DFT results

| formula | symmetry | system | theory | calculated largest gap near E_F [eV] | calculated highest occupied to lowest unoccupied eigenvalue gap [eV] |
|---|---|---|---|---|---|
| Cd4 Hg1 S2 Se3 | #8 | neutral interstitial selenium (Seᵢ), 30-atom supercell | DFT-HSE06 | 1.371 | 1.371 |
| wolframite-type ScTaO₄ | - | bismuth dopant on a tantalum site (Bi_Ta), substitution level 1/4 | r²SCAN+D3(BJ)-ATM | 2.765 | 2.765 |